DFT results

compound; symmetry; case; functional; remark; result
bixbyite-structure Y2O3(111) fluorinated to 9.3 F per nm²; -; etch step HCl(g) → Cl (on 1 Y) + H (on 1 O) (HCl splitting its H-Cl bond, starting over Y and O), 1.94 nm^2 surface supercell; r2SCAN+rVV10; the surface has many forms, and lower ones may exist; ΔZPE of reaction (separated reactants → product) 0.14 eV
α-quartz SiO2(0001) with 9.7 nm⁻² of geminal silanols and 4.2 nm⁻² of added HCl; -; recoil ejection of HCl from the surface, outward-normal kick to the whole HCl, not covalently bound, H 0.93 Å below the topmost atom, 1.44 nm² surface cell at 0 K; PBEsol on r2SCAN geometries; not checked against measurements; energy to remove a neutral HCl fragment to infinity without any relaxation 0.32 eV
an O vacancy near the interface of orthorhombic HfO2(100) on amorphous SiO2; -; 1.9 Å into the amorphous SiO2 from interface 1, at a site bonded to 2 Si, Fermi level at the VBM of orthorhombic HfO2, against O2 molecules; r²SCAN; "one site in one model; not checked against measurements"; "E^f (q = +1) 5.14 eV; E^f (q = 0) 4.96 eV"
reaction C2H5* → C2H4* + H* on Al-terminated Al3Ta(110) precovered with 4.3 C2H5 per nm²; -; cell cross-section 1.4 nm^2; harmonic transition-state theory on RPBE//rev-vdW-DF2; -; "log10(kf/s⁻¹) at 200 °C 0.6; log10(kf/s⁻¹) at 300 °C 2.7; log10(kf/s⁻¹) at 400 °C 4.2; log₁₀(k_−1/s⁻¹), reverse step, per site with θ = 1 for each reacting adsorbate, T = 300 °C -3.0"
monoclinic Ga2O3; -; Pd_Ga center, octahedral Ga site, +1 charge state, free-carrier scattering neglected, defect concentration 1×10²⁰ cm⁻³; PBEsol (partly with r2SCAN force constants) + T-matrix and Boltzmann transport; "the same calculation in r2SCAN missed its lab check on dopants that give free carriers; the defect's scattering is probably a little low; the longest shear waves are probably too slow"; avg. phonon-defect relaxation rate 1/τ_def (f = 1 THz) 0.19 ns⁻¹
Re; P6_3/mmc, No. 194; substrate-free layer, 3.11 nm thick, parallel to the (10-10) plane, 26 atomic layers, Re termination top and bottom, bulk-truncated d12 = 0.80 Å; r²SCAN; -; density of states at the Fermi level 0.769 states/(eV atom)
gas-phase insertion pathway from RhCl3 + GeH2 to Rh(GeH2Cl)Cl2; -; -; ωB97X-D3(BJ); -; "Hirshfeld (stockholder) charge of rhodium in the product 0.35 e; Hirshfeld (stockholder) charge of germanium in the product 0.28 e"
displacement of H2O from [Cr(H2O)6]³⁺ by C2H7NO to form [Cr(C2H8NO)(OH)(H2O)4]³⁺ in aqueous solution; -; ligand, in any protonation state: ethanolamine; ωB97M-V/C-PCM//B3LYP-D4 with no outer waters; the same calculation in ωB97M-V/SMD missed its lab check; log K for binding at 25 °C 15.6
HfZrO4; P21; Zn on Hf's site, an ordered alloy; HSE06; -; "max. stable charge state q 2 e; lowest stable net charge -2 e"
reaction Ni(acac)* → Ni* + acac* on Ni2Al3(10-11); -; acac: acetylacetonate; non-spin-polarized r2SCAN+rVV10//rev-vdW-DF2 in VASP; "the same calculation in rev-vdW-DF2 missed its lab check; these minima needn't be the lowest"; "forward activation energy from the local minimum immediately preceding the transition state 0.341 eV; Ea,rev from the local minimum directly following the TS 0.044 eV"
tetragonal SrTiO3; I4/mcm; Os on Ti's site, charge +3, spin 1/2, about C1 symmetry, nucleus: Sr with 12 O at 2.67 to 2.89 Å, 3.45 Å from the atom with the most spin, mean of 2 alike; PBEsol on HSE06 geometries; "some of the distortion may be the host's own; the isotropic part lacks core polarization"; "isotropic HFC of ⁸⁷Sr -1.37 MHz; ⁸⁷Sr anisotropic hyperfine coupling b (A∥ = a + 2b) -0.26 MHz"
reaction Ru(dmbd)* → Ru(CH3C(CH)C(CH2)CH3)* + H* on Ru/Si-terminated CsCl-type RuSi(110) precovered with 14.4 Si per nm²; -; 0.97 nm² cell, dmbd: 2,3-dimethylbutadiene; optB88-vdW//rev-vdW-DF2; "this method puts whole depositions too far uphill; the surface itself rearranges; an adsorbed state may be short-lived"; energy of reaction with all species adsorbed separately 0.47 eV